Calculated properties

Task: estimate the PW91 result for a free-standing 2D crystal of Ba3SnO4 (+2% uniaxial strain along a shortest lattice vector).
Answer: calculated lowest direct band-gap energy E_dir 1.211 eV

Task: estimate the HSE06@PBE result for a free-standing 2D crystal of ZnCl2.
Answer: calculated lowest direct band-gap energy E_dir 5.963 eV

Task: estimate the GW (G0W0@PBE) result for CaH2 (space group P42/mnm) (at 16 GPa).
Answer: calculated lowest direct band-gap energy E_dir 3.487 eV

Task: estimate the PBEsol result for CaZnO2 (space group #115) (-0.75% biaxial strain in the (001) plane).
Answer: calculated lowest direct band-gap energy E_dir 1.900 eV